DFT results

Task: estimate the one-shot HSE06 on r2SCAN+rVV10 orbitals and geometries result for a freestanding (010)-oriented ZrO₂ thin film 6 cation layers thick, cut from the ferroelectric orthorhombic Pca2_1 phase (polar along c, each face carrying 2 HF per 27 Å² surface cell) (remark: not checked against measurements).
Answer: surface energy γ (mean of both faces, relative to the crystal and free HF at 0 K) -0.74 J m⁻², energy with respect to the bulk monoclinic (P21/c) phase and isolated HF at 0 K -143.1 meV per cation, energy of the parent bulk crystal relative to the bulk monoclinic (P21/c) phase 62.4 meV per cation and reaction energy per HF taken up by the bare film (negative if exothermic) -2.079 eV